With transition-state theory on RPBE-D3(0) on r2SCAN+rVV10 geometries, we obtain for one S atom on a suspended h-BN monolayer with an SW defect (relaxed defect has inequivalent sides, one taken as the top) (remark: not checked against measurements; bonds of the sheet break open; new bonds form within the sheet; leaves out a step that changes one of the sheet's bonds; the atom heals the defect; only between two bound sites, not for getting free; rough, by a factor of ten or more; no tunnelling) a base-10 log of the rate constant for penetrating the sheet in s⁻¹, from the site reached on landing from above, at 25 °C of -26.7 and a base-10 log of the rate constant for penetrating the sheet in s⁻¹, from the site reached on landing from above, at 400 °C of -4.9.

With transition-state theory on RPBE-D3(0) on r2SCAN+rVV10 geometries, we obtain for one P atom on free-standing monolayer h-BN with a four-atom hole (one N and its three neighbours) whose 6 rim atoms are replaced by O (remark: not checked against measurements; the atom probably desorbs more easily than it passes; assumes that the spin changes freely; rough, by a factor of ten or more; no tunnelling) a log10 of the rate constant in s⁻¹ for crossing the barrier through the sheet from the landing site at 25 °C of -25.6 and a log10 of the rate constant in s⁻¹ for crossing the barrier through the sheet from the landing site at 400 °C of -5.3.

With transition-state theory on r2SCAN+rVV10, we obtain for one O2 molecule + free-standing holey graphene (six-atom ring vacancy, 6 rim atoms each decorated with a single H) (remark: not checked against measurements; the gas may also react with the sheet; rough, by a factor of ten or more; no tunnelling) a log10 of the number of permeation-barrier crossings per pore per second from feed gas at 1 bar and 25 °C of -13.1, a decadic logarithm of the pre-exponential factor for sheet penetration (s⁻¹ per opening, free-gas reference at 1 bar, 25 °C) of 4.2, a log10 of the number of permeation-barrier crossings per pore per second from feed gas at 1 bar and 400 °C of -3.1 and a decadic logarithm of the pre-exponential factor for sheet penetration (s⁻¹ per opening, free-gas reference at 1 bar, 400 °C) of 4.6.

With transition-state theory on RPBE-D3(0) on r2SCAN+rVV10 geometries, we obtain for one N atom on free-standing graphene with a 21.8° tilt boundary of pentagons and heptagons (remark: not checked against measurements; bonds of the sheet break open; only between two bound sites, not for getting free; leaving the opening costs more; rough, by a factor of ten or more; no tunnelling) a log10 of the rate constant in s⁻¹ for crossing the barrier through the sheet from the landing site at 25 °C of -7.7 and a log10 of the rate constant in s⁻¹ for crossing the barrier through the sheet from the landing site at 400 °C of 3.8.

Calculations on one Br atom on free-standing monolayer 1H-MoS2 with O in place of one S of the upper face with transition-state theory on rev-vdW-DF2 on r2SCAN+rVV10 geometries (remark: not checked against measurements; bonds of the sheet break open; new bonds form within the sheet; the atom probably desorbs more easily than it passes; rough, by a factor of ten or more; no tunnelling) yield a base-10 log of the rate constant for penetrating the sheet in s⁻¹, from the site reached on landing from above, at 25 °C of -124.2 and a base-10 log of the rate constant for penetrating the sheet in s⁻¹, from the site reached on landing from above, at 400 °C of -48.9.

With transition-state theory on rev-vdW-DF2 on r2SCAN+rVV10 geometries, we obtain for one Br atom on free-standing graphene with a six-atom hole (one ring) whose 6 rim atoms are replaced by N (remark: not checked against measurements; rough, by a factor of ten or more; no tunnelling) a log10 of the rate constant in s⁻¹ for crossing the barrier through the sheet from the landing site at 25 °C of 5.6 and a log10 of the rate constant in s⁻¹ for crossing the barrier through the sheet from the landing site at 400 °C of 9.2.

With transition-state theory on HSE06-D3(BJ) on r2SCAN+rVV10 geometries, we obtain for one Ne atom on free-standing monolayer 1H-MoS2 with a vacancy of one Mo and all its six S neighbours (remark: not checked against measurements; the empty opening is metastable; rough, by a factor of ten or more; no tunnelling) a log10 of the number of permeation-barrier crossings per pore per second from feed gas at 1 bar and 25 °C of 0.3 and a log10 of the number of permeation-barrier crossings per pore per second from feed gas at 1 bar and 400 °C of 4.0.

With transition-state theory on rev-vdW-DF2 on r2SCAN+rVV10 geometries, we obtain for one Si atom on free-standing pristine monolayer 1H-WS2 (remark: not checked against measurements; bonds of the sheet break open; the atom probably desorbs more easily than it passes; assumes that the spin changes freely; rough, by a factor of ten or more; no tunnelling) a log10 of the rate constant in s⁻¹ for crossing the barrier through the sheet from the landing site at 25 °C of -44.9 and a log10 of the rate constant in s⁻¹ for crossing the barrier through the sheet from the landing site at 400 °C of -13.6.

With transition-state theory on rev-vdW-DF2 on r2SCAN+rVV10 geometries, we obtain for a lone F atom on free-standing monolayer h-BN with one B vacancy whose 3 bordering atoms are exchanged for O (remark: not checked against measurements; bonds of the sheet break open; rough, by a factor of ten or more; no tunnelling) a log10 of the rate constant in s⁻¹ for crossing the barrier through the sheet from the landing site at 25 °C of -19.7 and a log10 of the rate constant in s⁻¹ for crossing the barrier through the sheet from the landing site at 400 °C of -1.7.

Calculations on one O atom on free-standing graphene with a four-atom hole (one C and its three neighbours) whose 6 rim atoms each carry one H with transition-state theory on r2SCAN+rVV10 (remark: not checked against measurements; only between two bound sites, not for getting free; rough, by a factor of ten or more; no tunnelling) yield a log10 of the rate constant in s⁻¹ for crossing the barrier through the sheet from the landing site at 25 °C of -34.0, a log10(A / s⁻¹) for passage through the sheet from the landing site at 25 °C of 13.8, a log10 of the rate constant in s⁻¹ for crossing the barrier through the sheet from the landing site at 400 °C of -7.6 and a log10(A / s⁻¹) for passage through the sheet from the landing site at 400 °C of 13.6.